DFT results

According to rev-vdW-DF2, the reaction cyclo[C(CC)CHCHC(CH2)CHCH]* + O* → cyclo[C(CC)CHCHC(CH)CHCH]* + OH* on Ru(0001) (remark: this method missed its lab check) has an activation barrier from the separately adsorbed reactants of 1.62 eV.
According to rev-vdW-DF2, the surface reaction between N(CH3)2* and HCOOH* giving HN(CH3)2* and HCOO* on molybdenum (110) (remark: this method missed its lab check) has an activation barrier from the separately adsorbed reactants of 0.71 eV.
According to optB88-vdW//rev-vdW-DF2, the reaction cyclo[CCHCHCHCHCH]* + O* → cyclo[CCCHCHCHCH]* + OH* on Ir(211) (remark: the same calculation in rev-vdW-DF2 missed its lab check) has an activation barrier from the separately adsorbed reactants of 1.57 eV.
At the rev-vdW-DF2 level, the reaction Rh(hfac)(CO)2* + O* → Rh(CO)2* + CF3C(O)2CHC(CF3)O* on Rh(211) (hfac: hexafluoroacetylacetonate) (remark: this method missed its lab check; the path may rise further; the barrier may be too low, as DFT didn't follow the whole path; a much lower path may exist; only an estimate, as no saddle converged) shows an activation barrier from the separately adsorbed reactants of 1.31 eV.
At the rev-vdW-DF2 level, the reaction of Al(N(CH3)2)3* with CuCl* to form Al(N(CH3)2)3Cl* and Cu* on aluminum-terminated θ-CuAl2(001) (remark: this method missed its lab check; the surface itself rearranges) shows an activation barrier from the separately adsorbed reactants of 0.80 eV.